Computed values

La4PtSe3 (Cmmm, No. 65)
functional: SCAN
remark: doubtful: it includes the strain energy of another functional's geometry
formation enthalpy: -2.01 eV/atom

ordered Mg0.5Hg0.5PbP2 (I-4, No. 82)
functional: HSE06
calculated lowest direct band-gap energy E_dir: 0.347 eV
hole conductivity effective mass (directional harmonic mean): 0.084 m₀